Calculated properties

Within PET-OMAD-S (machine-learned potential), SnGeSi4 (space group Imm2) is found to have a ΘD (elastic) of 376.0 K.
Au₃W (space group Fm3̄m) was studied in PET-OMat-S (machine-learned potential) (remark: doubtful: the cell and its end members may not have kept one structure), where its mixing enthalpy (reference states: Au and W, both in space group Im3̄m) equals 507.7 meV per atom.
Within rev-vdW-DF2, a sheet of ordered Zr₀.₅Ti₀.₅Te₂ (space group P2/m) (1 ML) (remark: doubtful: the k-mesh, or the interpolation on it, may be too coarse) is found to have an electronic density of states near the Fermi level (within about 0.2 eV) of 0.347 states/eV per atom.
Within PBE0@PBE, GaPN₂O(010) (space group Cm) (13.2 Å slab) is found to have an IP of 8.59 eV.
Within PBEsol, the (100) surface of HfTi2 (space group C2/m) (4.8 Å film) is found to have a work function Φ of 4.21 eV.
α-Sc(0001) (5.2 Å slab) was studied in PBE, where its mean nearest-neighbour distance equals 3.043 Å, its film thickness measured between the outermost atomic centers equals 2.365 Å and its shortest nearest-neighbor distance equals 3.043 Å.
Within PBEsol, PdYGe(110) (space group F4̄3m) (4.5 Å slab) is found to have a work function Φ of 3.23 eV.
Within PBEsol, ordered NiGe₀.₅Si₀.₅(010) (space group P2₁/m) (5.1 Å slab) is found to have a work function Φ of 4.59 eV.
Within MACE-MPA-0 (machine-learned potential), SnTiSr₂O₆(100) (space group I4/m) (5.5 Å slab) is found to have a surface energy σ of 0.88 J m-2.
Zn at the Hg position (ZnHg) in ordered Mg₀.₆₂₅Hg₀.₃₇₅ (space group P6₃/mcm) (substitution level 1/12) was studied in PBE (remark: doubtful), where its electronic density of states near the Fermi level (within about 0.4 eV) equals 0.316 states/eV per atom.
Ta₂O₅(010) (space group Pmmn) (13.0 Å slab) was studied in PBEsol, where its electron affinity χ equals 4.73 eV. As measured, Ta2O5 (phase not stated) has an electron affinity of 3.3 eV.
ordered KCl₀.₅Br₀.₅(112̄0) (space group R3̄m) (6.9 Å slab) was studied in PBE, where its electron affinity χ equals 1.72 eV.
A sheet of GeBiSbTe4 (space group R3m) (1 layer) was studied in HSEsol, where its calculated bandgap energy equals 1.19 eV. Experimentally, bulk GeBiSbTe4 (trigonal, R-3m) has a band gap of 0.2 eV.
CuAuTe (space group Cmcm) was studied in PBEsol, where its atomic volume equals 21.7 Å³/atom.
Within PET-OMat-S (machine-learned potential), ScHfMg₂Ca₂Ge₄ (space group Amm2) is found to have an atomic volume of 21.2 Å³/atom.
A sheet of GeBi₂Te₄ (space group R3̄m) (1 ML) was studied in rVV10, where its electron affinity χ equals 4.40 eV.